Calculated properties

Within HSE06 hybrid DFT, SnIn$_2$SrO$_6$ (R$\bar{3}$) is found to have a formation energy from the elements of -2.0 eV atom⁻¹.